crystal & case & theory & remark & result \\
\hline
t-HfO2 (001) slab in vacuum (P42/nmc, 4 cation layers) & indexed on a 3.6 × 3.6 × 5.2 Å cell, with 2 H2O taken up on each face per 25 Å² cell & PBEsol on r2SCAN+rVV10 geometries & not checked against measurements & energy of the crystal that it was cut from relative to the bulk monoclinic (P21/c) phase 134.8 meV per cation \\
isolated slab with 8 metal-atom layers built from bulk ferroelectric Pca21 ZrO2 in the (101) orientation & polar axis c, 1×2 cell, with 3 × (F⁻ added on the positive face and O replaced by F on the negative face) per 74 Å² cell & one-shot HSE06 on r2SCAN+rVV10 orbitals and geometries & not checked against measurements & energy of the crystal that it was cut from relative to the bulk monoclinic (P21/c) phase 62.4 meV per cation; change in ionisation energy from the bare film (from the bulk band edge, mean of both faces) 0.39 eV \\
t-Hf0.5Zr0.5O2 (001) slab in vacuum (P42/nmc, 8 cation layers) & indexed on a 3.6 × 3.6 × 5.2 Å cell, Hf and Zr in alternate planes, with 2 × (O replaced by 2 F) on each face per 26 Å² cell & one-shot HSE06 on r2SCAN+rVV10 orbitals and geometries & not checked against measurements & energy of the crystal that it was cut from relative to the bulk monoclinic (P21/c) phase 125.5 meV per cation \\